Relaxed structures from a DFT study of Mo((CH3)3CN)2Cl2 adsorbed on Mo(110) precovered with 11.4 Si per nm²

They can include metastable forms and reference structures, such as a clean host or a free molecule. Learned potentials proposed many of the starting structures, and made any amorphous part.

A slab (C8Cl2H18Mo101N2Si20), relaxed in rev-vdW-DF2 with the first 50 atoms held:
151
Lattice="13.6343 0 0 -4.5448 12.8545 0 0 0 27.5" pbc="T T F"
Mo 0 0 6
Mo 2.727 0 6
Mo 5.454 0 6
Mo 8.181 0 6
Mo 10.907 0 6
Mo -0.909 2.571 6
Mo 1.818 2.571 6
Mo 4.545 2.571 6
Mo 7.272 2.571 6
Mo 9.998 2.571 6
Mo -1.818 5.142 6
Mo 0.909 5.142 6
Mo 3.636 5.142 6
Mo 6.363 5.142 6
Mo 9.089 5.142 6
Mo -2.727 7.713 6
Mo 0 7.713 6
Mo 2.727 7.713 6
Mo 5.454 7.713 6
Mo 8.181 7.713 6
Mo -3.636 10.284 6
Mo -0.909 10.284 6
Mo 1.818 10.284 6
Mo 4.545 10.284 6
Mo 7.272 10.284 6
Mo 0.909 1.286 8.226
Mo 3.636 1.286 8.226
Mo 6.363 1.286 8.226
Mo 9.089 1.286 8.226
Mo 11.816 1.286 8.226
Mo 0 3.856 8.226
Mo 2.727 3.856 8.226
Mo 5.454 3.856 8.226
Mo 8.181 3.856 8.226
Mo 10.907 3.856 8.226
Mo -0.909 6.427 8.226
Mo 1.818 6.427 8.226
Mo 4.545 6.427 8.226
Mo 7.272 6.427 8.226
Mo 9.999 6.427 8.226
Mo -1.818 8.998 8.226
Mo 0.909 8.998 8.226
Mo 3.636 8.998 8.226
Mo 6.363 8.998 8.226
Mo 9.089 8.998 8.226
Mo -2.727 11.569 8.226
Mo 0 11.569 8.226
Mo 2.727 11.569 8.226
Mo 5.454 11.569 8.226
Mo 8.181 11.569 8.226
Mo -0.003 0.005 10.442
Mo 10.911 0.011 10.447
Mo 7.263 2.55 10.428
Mo 9.995 2.556 10.441
Mo 6.361 5.137 10.415
Mo 9.095 5.146 10.442
Mo 0 7.727 10.427
Mo 2.727 7.705 10.425
Mo 5.448 7.696 10.441
Mo 8.185 7.715 10.418
Mo 10.903 7.714 10.433
Mo -3.633 10.314 10.445
Mo -0.907 10.309 10.449
Mo 4.554 10.303 10.441
Mo 7.269 10.305 10.442
Mo 3.635 12.839 10.446
Mo -1.814 12.852 10.442
Mo 0.906 12.852 10.449
Mo -0.903 2.564 10.481
Mo 1.816 2.577 10.47
Mo 4.528 2.558 10.453
Mo -1.813 5.145 10.45
Mo 0.903 5.128 10.452
Mo 3.626 5.132 10.475
Mo 1.817 10.292 10.469
Mo 0.912 1.24 12.619
Mo 6.369 1.253 12.639
Mo 9.06 1.261 12.64
Mo 5.502 3.878 12.587
Mo 8.204 3.858 12.608
Mo 10.917 3.854 12.629
Mo 1.796 6.428 12.629
Mo 7.277 6.438 12.623
Mo -0.906 6.5 12.645
Mo -1.875 9.004 12.619
Mo 0.893 8.976 12.643
Mo 3.635 8.985 12.598
Mo 6.325 8.973 12.634
Mo 9.039 8.997 12.596
Mo 8.193 11.59 12.636
Mo 3.651 1.267 12.674
Mo 11.782 1.294 12.711
Mo 2.737 3.841 12.743
Mo 0.03 3.916 12.741
Mo 4.552 6.417 12.694
Mo 10.007 6.449 12.715
Mo -2.693 11.575 12.688
Mo 0.04 11.575 12.658
Mo 2.761 11.574 12.687
Mo 5.495 11.591 12.661
Si -1.542 5.075 14.515
Si -0.456 2.123 14.588
Si 4.831 2.329 14.598
Si 2.349 7.882 14.627
Si -0.933 10.347 14.639
Si 7.132 10.456 14.642
Si 9.716 10.55 14.645
Si 7.437 2.373 14.653
Si 10.034 2.427 14.673
Si 9.466 4.839 14.712
Si 6.976 4.969 14.741
Si 1.657 10.403 14.682
Si 4.414 10.489 14.661
Si 2.098 1.767 14.771
Si 7.482 7.902 14.764
Si 9.994 8.147 14.85
Si 4.532 4.678 14.855
Si 2.159 5.195 14.868
Si -1.195 7.916 14.868
Si 4.773 8.095 14.867
H 4.232 0.005 16.176
N 2.123 1.73 16.503
Mo 0.674 3.108 16.494
N 1.555 4.875 16.475
Cl -1.53 4.79 16.655
H -2.6 11.895 16.721
H 1.631 7.669 17.026
H 4.86 1.378 17.145
C 4.197 0.498 17.16
H 3.797 6.381 17.215
C 2.765 0.879 17.55
H 0.09 6.926 17.528
C -2.612 12.446 17.672
C 1.822 5.609 17.762
C 1.162 6.994 17.757
H 0.052 12.642 17.9
H -3.654 12.666 17.936
Cl -0.679 1.949 17.98
H 3.832 4.769 17.979
C 3.333 5.75 17.988
H -2.179 11.795 18.447
H 3.373 2.541 18.822
H 1.28 7.452 18.752
C 2.813 1.596 18.901
H 0.111 4.806 18.885
C 1.209 4.816 18.926
H 1.58 3.784 18.966
H 3.516 6.228 18.963
H 1.806 1.79 19.29
H 3.335 0.958 19.629
H 1.502 5.292 19.874

A slab (C8Cl2H18Mo101N2Si20), relaxed in rev-vdW-DF2 with the first 50 atoms held:
151
Lattice="13.6343 0 0 -4.5448 12.8545 0 0 0 27.5" pbc="T T F"
Mo 0 0 6
Mo 2.727 0 6
Mo 5.454 0 6
Mo 8.181 0 6
Mo 10.907 0 6
Mo -0.909 2.571 6
Mo 1.818 2.571 6
Mo 4.545 2.571 6
Mo 7.272 2.571 6
Mo 9.998 2.571 6
Mo -1.818 5.142 6
Mo 0.909 5.142 6
Mo 3.636 5.142 6
Mo 6.363 5.142 6
Mo 9.089 5.142 6
Mo -2.727 7.713 6
Mo 0 7.713 6
Mo 2.727 7.713 6
Mo 5.454 7.713 6
Mo 8.181 7.713 6
Mo -3.636 10.284 6
Mo -0.909 10.284 6
Mo 1.818 10.284 6
Mo 4.545 10.284 6
Mo 7.272 10.284 6
Mo 0.909 1.286 8.226
Mo 3.636 1.286 8.226
Mo 6.363 1.286 8.226
Mo 9.089 1.286 8.226
Mo 11.816 1.286 8.226
Mo 0 3.856 8.226
Mo 2.727 3.856 8.226
Mo 5.454 3.856 8.226
Mo 8.181 3.856 8.226
Mo 10.907 3.856 8.226
Mo -0.909 6.427 8.226
Mo 1.818 6.427 8.226
Mo 4.545 6.427 8.226
Mo 7.272 6.427 8.226
Mo 9.999 6.427 8.226
Mo -1.818 8.998 8.226
Mo 0.909 8.998 8.226
Mo 3.636 8.998 8.226
Mo 6.363 8.998 8.226
Mo 9.089 8.998 8.226
Mo -2.727 11.569 8.226
Mo 0 11.569 8.226
Mo 2.727 11.569 8.226
Mo 5.454 11.569 8.226
Mo 8.181 11.569 8.226
Mo 0.013 0.003 10.435
Mo 8.179 0.002 10.446
Mo 10.897 0.005 10.433
Mo 9.991 2.548 10.443
Mo 12.726 2.544 10.44
Mo 1.821 2.551 10.448
Mo 4.535 2.553 10.442
Mo -1.815 5.144 10.43
Mo 0.903 5.142 10.425
Mo 9.086 5.13 10.427
Mo 3.638 5.152 10.442
Mo 6.364 5.15 10.427
Mo -0.006 7.712 10.441
Mo 2.727 7.716 10.416
Mo 5.454 7.704 10.449
Mo -0.908 10.305 10.444
Mo 1.827 10.307 10.428
Mo 5.454 0.016 10.452
Mo 7.271 2.564 10.467
Mo 8.196 7.729 10.454
Mo 10.897 7.712 10.466
Mo -3.638 10.287 10.501
Mo 4.559 10.296 10.451
Mo 7.276 10.274 10.459
Mo -1.823 12.84 10.452
Mo 0.882 1.252 12.65
Mo 10.961 3.845 12.603
Mo 0.046 3.859 12.604
Mo 2.756 3.877 12.632
Mo 5.463 3.876 12.603
Mo 8.202 3.884 12.642
Mo 1.812 6.425 12.637
Mo 7.304 6.433 12.642
Mo -1.813 8.994 12.635
Mo 0.902 9.01 12.598
Mo 3.597 8.993 12.596
Mo 0.035 11.596 12.647
Mo 2.737 11.604 12.646
Mo 8.148 11.62 12.573
Mo 3.599 1.268 12.667
Mo 6.328 1.281 12.679
Mo 9.047 1.279 12.657
Mo 11.777 1.28 12.66
Mo -0.919 6.413 12.723
Mo 4.526 6.423 12.682
Mo 9.99 6.371 12.657
Mo 6.326 8.96 12.678
Mo -2.685 11.565 12.739
Mo 5.446 11.602 12.666
Mo 9.065 9.004 12.835
Si 10.627 7.796 14.541
Si 7.075 10.545 14.542
Si -0.677 2.305 14.648
Si 1.935 2.413 14.642
Si 10.041 2.476 14.633
Si 6.749 4.985 14.641
Si 4.679 2.38 14.662
Si 7.415 2.464 14.676
Si -0.325 7.982 14.69
Si -0.922 10.392 14.678
Si 1.663 10.48 14.655
Si 4.282 10.562 14.656
Si 9.511 10.947 14.658
Si -0.975 4.723 14.831
Si 1.573 4.934 14.763
Si 10.181 4.903 14.829
Si 2.139 7.925 14.755
Si 4.596 8.159 14.816
Si 4.309 4.783 14.855
Si 6.993 7.723 14.908
H 5.508 12.758 16.393
N 7.579 8.056 16.538
Cl 10.904 7.655 16.63
Mo 8.251 9.94 16.662
H 11.521 0.711 17.008
H 7.502 5.279 16.989
H 5.293 6.51 17.221
C 10.578 0.228 17.304
N 7.148 10.947 17.534
H 8.997 5.992 17.648
Cl -3.373 10.718 17.66
H 4.462 10.831 17.743
H 9.948 0.968 17.822
C 7.911 5.916 17.787
C 7.25 7.301 17.805
H 5.24 8.142 17.947
C 5.736 7.16 17.991
C 6.307 11.889 18.229
C 4.994 11.2 18.633
H 7.71 5.408 18.744
H 8.917 8.237 18.89
H 5.522 6.706 18.971
C 7.834 8.066 19.006
H 7.33 9.03 19.162
H 4.343 11.917 19.156
H 8.05 12.803 19.174
H 5.186 10.351 19.305
C 7.095 12.347 19.47
H 7.694 7.466 19.917
H 11.045 0.234 20.023
H 7.306 11.498 20.136

A slab (C8Cl2H18Mo101N2Si20), relaxed in rev-vdW-DF2 with the first 50 atoms held:
151
Lattice="13.6343 0 0 -4.5448 12.8545 0 0 0 27.5" pbc="T T F"
Mo 0 0 6
Mo 2.727 0 6
Mo 5.454 0 6
Mo 8.181 0 6
Mo 10.907 0 6
Mo -0.909 2.571 6
Mo 1.818 2.571 6
Mo 4.545 2.571 6
Mo 7.272 2.571 6
Mo 9.998 2.571 6
Mo -1.818 5.142 6
Mo 0.909 5.142 6
Mo 3.636 5.142 6
Mo 6.363 5.142 6
Mo 9.089 5.142 6
Mo -2.727 7.713 6
Mo 0 7.713 6
Mo 2.727 7.713 6
Mo 5.454 7.713 6
Mo 8.181 7.713 6
Mo -3.636 10.284 6
Mo -0.909 10.284 6
Mo 1.818 10.284 6
Mo 4.545 10.284 6
Mo 7.272 10.284 6
Mo 0.909 1.286 8.226
Mo 3.636 1.286 8.226
Mo 6.363 1.286 8.226
Mo 9.089 1.286 8.226
Mo 11.816 1.286 8.226
Mo 0 3.856 8.226
Mo 2.727 3.856 8.226
Mo 5.454 3.856 8.226
Mo 8.181 3.856 8.226
Mo 10.907 3.856 8.226
Mo -0.909 6.427 8.226
Mo 1.818 6.427 8.226
Mo 4.545 6.427 8.226
Mo 7.272 6.427 8.226
Mo 9.999 6.427 8.226
Mo -1.818 8.998 8.226
Mo 0.909 8.998 8.226
Mo 3.636 8.998 8.226
Mo 6.363 8.998 8.226
Mo 9.089 8.998 8.226
Mo -2.727 11.569 8.226
Mo 0 11.569 8.226
Mo 2.727 11.569 8.226
Mo 5.454 11.569 8.226
Mo 8.181 11.569 8.226
Mo 8.177 -0.001 10.441
Mo 10.918 0.006 10.449
Mo 1.822 2.543 10.447
Mo 4.548 2.545 10.447
Mo 7.273 2.549 10.436
Mo 9.993 2.545 10.437
Mo 0.905 5.136 10.432
Mo 3.638 5.149 10.427
Mo 6.37 5.15 10.427
Mo 9.094 5.143 10.415
Mo 11.81 5.15 10.424
Mo 2.717 7.709 10.437
Mo 5.445 7.714 10.425
Mo 8.177 7.707 10.436
Mo 4.55 10.302 10.43
Mo 0.906 12.85 10.445
Mo 0 0.001 10.456
Mo 2.741 0.004 10.453
Mo -0.902 2.558 10.46
Mo -2.724 7.734 10.483
Mo -0.008 7.726 10.457
Mo -3.632 10.283 10.46
Mo -0.92 10.289 10.489
Mo 1.813 10.292 10.453
Mo 7.28 10.302 10.453
Mo 6.347 1.268 12.65
Mo 9.052 1.264 12.648
Mo 10.924 3.849 12.587
Mo 0.023 3.868 12.623
Mo 2.788 3.873 12.608
Mo 5.512 3.866 12.579
Mo 8.223 3.89 12.619
Mo 7.262 6.429 12.645
Mo 3.597 8.992 12.612
Mo 6.301 8.992 12.602
Mo 9.018 8.99 12.64
Mo -2.763 11.616 12.627
Mo 2.769 11.587 12.633
Mo 0.88 1.298 12.668
Mo 3.612 1.262 12.695
Mo 11.784 1.272 12.681
Mo -0.906 6.399 12.671
Mo 1.797 6.384 12.67
Mo 4.544 6.42 12.673
Mo 10 6.417 12.684
Mo 0.884 8.966 12.669
Mo 0.07 11.573 12.711
Mo 5.466 11.589 12.651
Mo 8.17 11.602 12.691
Mo -1.814 9.034 12.79
Si 4.775 2.403 14.625
Si 7.438 2.393 14.635
Si 1.891 2.544 14.623
Si 1.779 10.412 14.644
Si 9.896 10.394 14.579
Si -0.732 2.428 14.68
Si 10.127 2.357 14.655
Si -1.368 4.879 14.664
Si -0.418 7.809 14.702
Si 2.343 7.895 14.675
Si 10.135 7.877 14.698
Si 4.369 10.496 14.667
Si 7.07 10.466 14.665
Si -1.332 11.182 14.696
Si 4.643 4.844 14.809
Si 9.816 4.798 14.81
Si 7.216 4.887 14.834
Si 4.805 8.041 14.807
Si 7.33 8.025 14.784
Si 2.207 4.957 14.877
H 5.082 0.105 16.057
H 2.601 0.825 16.423
N -0.792 8.069 16.38
Mo -2.338 9.342 16.449
N -1.35 11.079 16.412
H 0.649 5.737 16.891
Cl 9.842 7.217 16.898
C 0.499 12.572 17.086
H 1.911 7.873 17.22
H 1.245 11.767 17.176
C 2.629 0.363 17.421
C -0.904 12.063 17.442
H -1.026 5.574 17.5
H 1.62 0.004 17.664
C -0.058 6.068 17.669
C -0.21 7.588 17.675
H 5.331 0.533 17.768
H 1.1 9.341 17.797
C 1.153 8.25 17.922
Cl 9.648 10.249 17.857
H 2.919 1.14 18.146
H 0.339 5.732 18.641
H -2.066 7.335 18.826
C -1.166 7.961 18.824
H -1.473 9.019 18.802
H 1.497 8.025 18.943
H -0.111 10.672 18.934
C -0.85 11.479 18.858
H -1.831 11.118 19.19
H -0.536 12.278 19.547
H -0.647 7.822 19.784

A slab (Mo100Si20), relaxed in rev-vdW-DF2 with the first 50 atoms held:
120
Lattice="13.6343 0 0 -4.5448 12.8545 0 0 0 27.5" pbc="T T F"
Mo 0 0 6
Mo 2.727 0 6
Mo 5.454 0 6
Mo 8.181 0 6
Mo 10.907 0 6
Mo -0.909 2.571 6
Mo 1.818 2.571 6
Mo 4.545 2.571 6
Mo 7.272 2.571 6
Mo 9.998 2.571 6
Mo -1.818 5.142 6
Mo 0.909 5.142 6
Mo 3.636 5.142 6
Mo 6.363 5.142 6
Mo 9.089 5.142 6
Mo -2.727 7.713 6
Mo 0 7.713 6
Mo 2.727 7.713 6
Mo 5.454 7.713 6
Mo 8.181 7.713 6
Mo -3.636 10.284 6
Mo -0.909 10.284 6
Mo 1.818 10.284 6
Mo 4.545 10.284 6
Mo 7.272 10.284 6
Mo 0.909 1.286 8.226
Mo 3.636 1.286 8.226
Mo 6.363 1.286 8.226
Mo 9.089 1.286 8.226
Mo 11.816 1.286 8.226
Mo 0 3.856 8.226
Mo 2.727 3.856 8.226
Mo 5.454 3.856 8.226
Mo 8.181 3.856 8.226
Mo 10.907 3.856 8.226
Mo -0.909 6.427 8.226
Mo 1.818 6.427 8.226
Mo 4.545 6.427 8.226
Mo 7.272 6.427 8.226
Mo 9.999 6.427 8.226
Mo -1.818 8.998 8.226
Mo 0.909 8.998 8.226
Mo 3.636 8.998 8.226
Mo 6.363 8.998 8.226
Mo 9.089 8.998 8.226
Mo -2.727 11.569 8.226
Mo 0 11.569 8.226
Mo 2.727 11.569 8.226
Mo 5.454 11.569 8.226
Mo 8.181 11.569 8.226
Mo 7.273 2.549 10.445
Mo 9.994 2.549 10.447
Mo -1.818 5.14 10.423
Mo 0.914 5.142 10.445
Mo 3.639 5.144 10.428
Mo 6.368 5.139 10.425
Mo 9.093 5.146 10.437
Mo -0.001 7.714 10.424
Mo 2.723 7.708 10.437
Mo 5.448 7.715 10.426
Mo 8.177 7.71 10.427
Mo 10.903 7.712 10.445
Mo 1.821 10.305 10.447
Mo 4.543 10.306 10.445
Mo 0.001 -0.001 10.463
Mo 2.726 0 10.464
Mo 8.18 0 10.453
Mo 10.912 0.004 10.459
Mo 1.817 2.547 10.454
Mo 4.543 2.548 10.452
Mo -0.904 2.557 10.463
Mo -3.635 10.306 10.454
Mo -0.914 10.298 10.462
Mo 7.272 10.306 10.451
Mo 0.904 12.85 10.459
Mo 0.031 3.882 12.638
Mo 2.776 3.881 12.622
Mo 5.499 3.865 12.607
Mo 8.217 3.881 12.627
Mo 10.931 3.869 12.61
Mo -0.909 6.427 12.636
Mo 4.551 6.427 12.644
Mo 7.266 6.427 12.642
Mo -1.85 8.971 12.639
Mo 0.885 8.985 12.61
Mo 3.599 8.974 12.626
Mo 6.318 8.989 12.607
Mo 9.039 8.974 12.621
Mo 0.882 1.276 12.671
Mo 3.607 1.266 12.682
Mo 6.337 1.262 12.655
Mo 9.053 1.27 12.668
Mo 11.787 1.267 12.675
Mo 1.814 6.417 12.692
Mo 10.002 6.436 12.691
Mo -2.701 11.577 12.671
Mo 0.029 11.588 12.675
Mo 2.762 11.584 12.668
Mo 5.48 11.592 12.655
Mo 8.209 11.588 12.681
Si 7.383 2.433 14.645
Si 1.917 2.469 14.648
Si 4.435 10.421 14.644
Si 9.893 10.39 14.649
Si 4.744 2.377 14.658
Si 10.143 2.387 14.661
Si -0.784 2.475 14.658
Si -1.329 4.954 14.702
Si -0.488 7.898 14.705
Si -1.029 10.378 14.657
Si 1.671 10.47 14.661
Si 7.076 10.474 14.658
Si 4.443 4.853 14.779
Si 7.098 4.917 14.796
Si 4.708 7.942 14.801
Si 2.015 8.043 14.847
Si 7.388 7.995 14.772
Si 9.807 4.812 14.851
Si 1.957 4.893 14.894
Si 9.875 7.966 14.89
